Relaxed structures from a DFT study of the aqueous cleavage of the Si-N bond of Si(NHSiH3)3-NH2 (a cluster model of silicon nitride) by HO2⁻ (keeping its O-O bond); 3 further explicit waters

They can include metastable forms and fragments. Learned potentials proposed many of the starting structures.

The reactants' complex (21 H, 4 N, 5 O and 4 Si atoms, charge -1, singlet), relaxed in B3LYP-D4 in a continuum of water:
34
pbc="F F F"
Si 1.206 2.444 -1.644
N 0.775 1.152 -0.584
Si -0.691 0.996 0.284
N -1.586 2.459 0.092
Si -2.93 2.747 -0.957
N -1.612 -0.291 -0.412
Si -1.273 -1.017 -1.955
N -0.345 0.616 1.94
O 1.769 -1.151 2.513
O 1.676 -2.244 1.542
O -0.895 -2.759 1.27
O 2.715 -1.162 -0.573
O 3.116 -4.16 2.585
H 0.201 2.666 -2.715
H 2.501 2.089 -2.279
H 1.377 3.741 -0.937
H 1.472 0.398 -0.502
H -1.342 3.234 0.71
H -3.175 4.21 -1.002
H -4.181 2.083 -0.498
H -2.654 2.252 -2.328
H -2.569 -0.417 -0.074
H 0.014 -1.752 -1.925
H -1.203 -0.032 -3.064
H -2.372 -1.973 -2.241
H 0.038 1.389 2.49
H -1.122 0.215 2.469
H 1.012 -0.556 2.253
H -1.193 -1.966 0.787
H 0.091 -2.592 1.393
H 2.307 -1.617 0.242
H 2.282 -1.583 -1.33
H 4.018 -4.011 2.269
H 2.572 -3.408 2.18

The products' complex (21 H, 4 N, 5 O and 4 Si atoms, charge -1, singlet), relaxed in B3LYP-D4 in a continuum of water:
34
pbc="F F F"
Si -2.66 -0.944 -1.027
N -1.691 0.412 -0.558
Si -0.231 0.324 0.348
N 0.324 -1.293 0.316
Si 0.362 -2.392 1.644
N -0.554 0.765 1.975
Si -2.103 1.058 2.679
N 0.134 0.095 -3.479
O 0.816 1.369 -0.41
O 2.017 1.415 0.46
O 1.868 -1.752 -2.304
O 1.551 3.58 1.863
O 3.613 -0.203 -0.775
H -3.94 -0.413 -1.562
H -2.956 -1.845 0.116
H -2.016 -1.766 -2.083
H -2.085 1.334 -0.751
H 0.785 -1.604 -0.547
H 0.782 -3.719 1.126
H 1.317 -1.995 2.714
H -0.971 -2.529 2.285
H 0.252 0.927 2.579
H -3.019 -0.097 2.496
H -1.903 1.289 4.132
H -2.786 2.249 2.107
H -0.477 0.442 -2.735
H 0.614 0.909 -3.869
H -0.472 -0.27 -4.217
H 1.262 -1.095 -2.749
H 2.522 -1.202 -1.814
H 1.731 2.739 1.331
H 0.704 3.412 2.301
H 4.208 0.347 -1.305
H 3.002 0.454 -0.287

An intermediate (21 H, 4 N, 5 O and 4 Si atoms, charge -1, singlet), relaxed in B3LYP-D4 in a continuum of water:
34
pbc="F F F"
Si -1.183 2.517 -0.465
N -0.907 0.881 -0.91
Si 0.234 -0.21 -0.159
N 1.637 -0.762 -1.072
Si 3.277 -0.542 -0.604
N 1.124 1.1 0.738
Si 1.28 1.49 2.395
N -0.199 -1.074 1.323
O -0.807 -1.557 -1.132
O -0.274 -2.897 -0.971
O -2.613 -0.091 2.225
O -0.701 -1.254 -3.809
O -3.372 -1.565 -0.122
H -2.337 2.993 -1.28
H -1.558 2.715 0.963
H -0.049 3.437 -0.747
H -1.578 0.502 -1.576
H 1.487 -1.121 -2.014
H 3.521 -0.968 0.798
H 3.796 0.849 -0.735
H 4.119 -1.393 -1.492
H 1.622 1.752 0.132
H 1.845 0.365 3.198
H -0.002 1.847 3.066
H 2.2 2.651 2.537
H 0.503 -1.092 2.061
H -0.517 -2.032 1.186
H 0.692 -2.733 -0.995
H -1.691 -0.382 1.947
H -2.613 0.871 2.105
H -0.753 -1.346 -2.82
H -0.466 -0.325 -3.951
H -3.252 -1.027 0.689
H -2.463 -1.598 -0.509

An intermediate (21 H, 4 N, 5 O and 4 Si atoms, charge -1, singlet), relaxed in B3LYP-D4 in a continuum of water:
34
pbc="F F F"
Si 0.253 -0.551 3.185
N 0.243 0.65 1.943
Si -0.465 0.415 0.351
N -0.876 -1.326 0.611
Si -0.09 -2.667 -0.105
N -2.111 0.903 0.011
Si -3.386 -0.153 -0.463
N 0.082 2.333 -0.066
O 0.53 -0.123 -0.932
O 1.641 0.662 -1.457
O 3.086 0.653 0.761
O 2.948 -1.306 -2.608
O 0.382 2.148 -3.187
H -1.088 -1.068 3.571
H 0.823 0.109 4.395
H 1.117 -1.718 2.878
H 0.431 1.597 2.271
H -1.652 -1.557 1.229
H -0.32 -2.832 -1.568
H -0.638 -3.901 0.537
H 1.383 -2.7 0.106
H -2.334 1.892 -0.085
H -3.875 -1.044 0.625
H -3.057 -1.025 -1.622
H -4.532 0.709 -0.867
H 1.086 2.481 0.058
H -0.405 3.013 0.524
H 2.326 0.617 1.371
H -0.119 2.569 -1.044
H 2.628 0.674 -0.133
H 2.45 -0.545 -2.167
H 2.914 -2.024 -1.959
H 0.9 1.542 -2.561
H -0.277 1.575 -3.603
